Computed values

crystal	symmetry	method	result
Ba2MgAg4Sn3	P-4m2	r²SCAN	field gradient Vzz (Ba) 3.37 ×10²¹ V/m²; field gradient's asymmetry (Ba) 0.60; quadrupole coupling size (Ba) 19.2 MHz; highest NQR line (Ba) 10.2 MHz; field gradient Vzz (Mg) 1.26 ×10²¹ V/m²; field gradient's asymmetry (Mg) 0.00
monoclinic Ru2Fe2Sr8O13	C2/m, #12	r2SCAN+U shifted to the HSE06 gap	theoretical onset above band gap 0.58 eV; onset of direct absorption at 10 per μm 2.85 eV; direct absorption at 589 nm 0.00 per μm; efficiency of an ideal solar cell 0.5 μm thick by direct absorption 8.9 %
Li3Tl3CrBr8	C2/m	r2SCAN+U+rVV10	hole mass (along a) 1.8 m_e; hole mass (along b) 6.8 m_e; hole mass (normal to the ab plane) 17 m_e
tetragonal PdNi6Co	P4/mmm, #123	r²SCAN	plasma frequency 6.29 eV; rms Fermi velocity 4.27 ×10⁵ m/s; resistivity times mean free path 7.16 ×10⁻¹⁶ Ω m²; lowest plasma frequency 6.14 eV; highest plasma frequency 6.37 eV; resistivity times mean free path along best axis 6.80 ×10⁻¹⁶ Ω m²